Compound; Space group; System; Functional; Remark; Substitution energy [eV]
CrNb5CN5; #6; Hf substitutional on Nb (Hf(Nb)) (site 2 of 5), sublattice concentration 1/10; r²SCAN; not the ground state; -1.20
3R-InCuO2; -; Nb substitutional on In (Nb(In)), sublattice concentration 1/7; AM05; doubtful; -1.23